Simulation summary

CuCo5 (P-6m2, no. 187), (11-20) facet, slab thickness = 3.7 Å by DFT (r2SCAN) => average nearest-neighbor distance 2.346 Å, z_max − z_min of the slab's atomic positions 2.416 Å, shortest interatomic contact 2.252 Å
Cu8Pd, slab model of the (100) surface, parent-cubic {110} orientation, thickness of about 12 Å, with replacement of the outermost copper by silver by DFT-PBEsol => average nearest-neighbor distance 2.516 Å, thickness excluding van der Waals radii 10.78 Å, distance from a substituted site to the nearest host atom in the film 2.626 Å